| Compound | Symmetry | System | Method | Remark | Result |
|---|---|---|---|---|---|
| CaMg2CrN4 | Pmn21 | at 300 K | r2SCAN | - | force from third-order IFCs as % of that from second-order IFCs at classical thermal displacements 15; percentage share of four-phonon interactions in the scattering of heat-conducting phonons 4; tunnelling contribution as a percentage of thermal conductivity 3 |
| InGa3N4 | P3m1 | electrons | HSE06 + SOC | - | S (300 K, doping 1e+18 cm⁻³) -270 μV/K; S (300 K, doping 1e+19 cm⁻³) -104 μV/K; S (300 K, doping 1e+20 cm⁻³) -27 μV/K |
| BaIrIn2 | Cmcm | - | r2SCAN | - | average phonon frequency of the Ba atoms 82 cm-1; average phonon frequency of the Ir atoms 87 cm-1; average phonon frequency of the In atoms 110 cm-1 |
| tetragonal AlCu₂InSe₄ | I-42m | - | HSE06 + SOC | - | intrinsic a-axis thermopower at 600 K -650 μV/K; intrinsic a-axis thermopower at 900 K -409 μV/K; Sc (undoped, 600 K) -664 μV/K; Sc (undoped, 900 K) -416 μV/K |
| tetragonal Be₂GeN₄Si | I-4 | holes | HSE06 + SOC | - | S (300 K, doping 1e+18 cm⁻³) 620 μV/K; S (300 K, doping 1e+19 cm⁻³) 423 μV/K; S (300 K, doping 1e+20 cm⁻³) 236 μV/K; S (300 K, doping 1e+21 cm⁻³) 98 μV/K |
| sillenite Bi₁₂O₂₀Ti | - | electrons | HSE06 + SOC | - | largest ratio of power factor to scattering time at 300 K 6.5 ×10¹⁰ W/(m K² s); largest ratio of power factor to scattering time at 600 K 16 ×10¹⁰ W/(m K² s); largest ratio of power factor to scattering time at 900 K 22 ×10¹⁰ W/(m K² s) |
| monoclinic hafnium trisulfide | P2₁/m | at 600 K | r2SCAN+rVV10 | - | median group velocity of heat-carrying phonons along the direction of highest thermal conductivity 2.5 km/s; median τph (heat carriers, highest-κ direction) 14 ps |
| orthorhombic Mg₆SiSn₂ | Immm | - | r2SCAN | - | Mg a-axis RMS displacement at 298 K 0.108 Å; √⟨u_b²⟩ of Mg at 298 K 0.107 Å; square root of the c-axis mean-square displacement (MSD) of Mg at 298 K 0.108 Å; Sn a-axis RMS displacement at 298 K 0.091 Å; √⟨u_b²⟩ of Sn at 298 K 0.088 Å; square root of the c-axis mean-square displacement (MSD) of Sn at 298 K 0.090 Å |
| rhombohedral B₃Be₃F₄NaO₉Sr₃ | R3m | - | r2SCAN | - | ion-clamped dielectric constant 2.49; ionic contribution to the dielectric constant 5.73; refractive index 1.58; optical birefringence 0.055; below-gap reflectance 0.050; electronic polarizability 21.1 Å³ per formula unit |
| tetragonal OSeZn₂ | I-42d | - | r2SCAN | signs depend on the cell's orientation | r41^ion -0.66 pm/V; r63^ion -0.46 pm/V |
| rhombohedral ClHLu | R-3m | - | HSE06 + SOC | - | carrier concentration n = p in the undoped material at 300 K 4.8e+20 cm^-3; carrier concentration n = p in the undoped material at 600 K 5e+20 cm^-3; carrier concentration n = p in the undoped material at 900 K 5.3e+20 cm^-3 |
| orthorhombic Ca₇N₆Sn | Ibam | - | r2SCAN | - | N a-axis RMS displacement at 298 K 0.087 Å; √⟨u_b²⟩ of N at 298 K 0.091 Å; square root of the c-axis mean-square displacement (MSD) of N at 298 K 0.106 Å |